DFT results

According to r2SCAN meta-GGA, ordered In₀.₂Al₀.₈Sb₀.₂As₀.₈ [R3m, No. 160] (+0.5% isotropic strain within the (112̄0) plane) has an E(ε) − E(0) of 0.552 meV atom⁻¹ and an average in-plane stress (tensile positive) of 0.698 GPa.

At the HSEsol level, IrZnIn₂ [P6₃/mmc, No. 194] shows a volume of 18 Å^3/atom.

According to PBEsol+D3(BJ), AgSnGaF₆ [P3, No. 143] (-3% isotropic strain within the (0001) plane) (remark: doubtful: this method may have relaxed the cell to another structure than the given one) has a computed band gap of 3.5 eV.

At the DFT-LDA level, CaTiTeO₆ [P312, No. 149] shows a conduction-band effective mass of 0.75 m_e.

According to GGA-PBEsol, In5Ga2P3Bi4 [R3m] has a volume of 31 Å^3/atom.

According to r2SCAN+D3(BJ)-ATM+SOC, RaAl2Br6 [R3] has a ΔHf of -1.7 eV/atom.

According to PET-OMAD-S (machine-learned potential), GaBAsSb [Cc, No. 9] has a volume of 20 Å^3/atom.

According to SCAN, YScGa [P4/nmm, No. 129] has a volume of 24 Å^3/atom.

At the PET-OMAD-S (machine-learned potential) level, ordered Hg₀.₂Zn₀.₈S₀.₈Se₀.₂ [R3m, No. 160] shows a volume of 21 Å^3/atom.

According to HSE06 hybrid DFT, Sc₂MoAl₂Ga [C2/m, No. 12] (strained +5.4% in shear between [010] and [100]) has a near-Fermi-level density of states (DOS, window half-width ≈ 0.2 eV) of 0.518 states/eV per atom, an E(ε) − E(0) of 14.28 meV atom⁻¹ and a τ_shear of 4.773 GPa.

At the r2SCAN+rVV10 level, BeCu₂GeSe₂S₂ [C2, No. 5] shows a computed band gap of 0.4 eV.

According to r2SCAN meta-GGA, Sr2CoO2Cl2 [I4/mmm] has a minimum optical phonon frequency ω_min at the Γ point (imaginary modes negative) of 92.29 cm-1.

At the r2SCAN meta-GGA level, rocksalt MnSe (remark: not the ground state) shows a net magnetic moment μ of 2.5 μ_B/atom.

According to r2SCAN meta-GGA, ordered CsNa₀.₅Li₀.₅Te₀.₅Se₀.₅ [I2₁2₁2₁, No. 24] has an ε(0) of 10.

At the r2SCAN meta-GGA level, W₂Ta [Cmmm, No. 65] shows a calculated density of 18.44 g/cm^3, a ⟨dNN⟩ of 2.759 Å, a cell length a of 4.538 Å, a length of lattice vector b of 13.59 Å, a unit-cell edge length c of 3.203 Å and an average distance from the Ta site to its 8 nearest neighbors of 2.783 Å.

According to r2SCAN meta-GGA, GaBNSb [Cm, No. 8] has a volume of 15 Å^3/atom.

At the r2SCAN+D3(BJ) level, CdHgZn2S4 [I-42m] shows a conduction-band effective mass of 0.15 m_e.

According to HISS+SOC, Cs₂CaCd₂S₄ [C2/m, No. 12] (uniaxially strained by -2.4% along [100]) has a computed band gap of 3.5 eV.

According to GGA-PBEsol, ordered GaP₀.₇₅Sb₀.₂₅ [I4̄2m, No. 121] has a volume of 22 Å^3/atom.

According to r2SCAN+D3(BJ), CuAgZnGeS4 [I-4] (+1.12% shear strain between [110] and [001]) has an E(ε) − E(0) of 0.276 meV atom⁻¹ and a τ_shear of 0.404 GPa.

At the r2SCAN meta-GGA level, Nb2VRh [P4/mmm] shows an e-ph resistivity at 300 K (I ∥ ab) of 39.15 μΩ-cm, a c-axis ρe-ph at 300 K of 64.25 μΩ-cm, a λep of 0.709 and a mean free path le of conduction electrons at 300 K of 3.175 nm.

According to EAM (force field), Fe₂Co₂PtNi [P4/mmm, No. 123] has a C44 of 120.2 GPa and a Poisson's ratio (Voigt–Reuss–Hill average) of 0.347.

At the GLLB-SC level, O [Cmcm, No. 63] shows a computed min. direct gap of 2.182 eV.

At the r2SCAN meta-GGA level, Ir₂AlSi [Fm3̄m, No. 225] shows a volume of 13 Å^3/atom.